Ni2Fe2Co2Pd [Pm], Pm order with 42% unlike pairs / HSE (remark: doubtful: it includes the strain energy of another functional's geometry) / total energy with respect to the Pm configuration with 46% unlike-atom pairs -10.63 meV atom⁻¹
EuCuSBr [P4/nmm] / r²SCAN / density of states N(E) averaged over approximately EF ± 0.2 eV 1.411 states/eV per atom / spin polarization near the Fermi level 97.49 % / maximum spin magnetic moment on a single atom 6.529 μB
Tl2FeF5 [P4/mmm] / B1WC / maximum spin magnetic moment on a single atom 4.241 μB
ScHfNO2 [I2_12_12_1], +2% biaxial strain in the (001) plane, other dimensions held / MACE-MPA-0 (machine-learned potential) / strain-induced change in total energy 14.38 meV atom⁻¹ / average in-plane stress (tensile positive) 8.913 GPa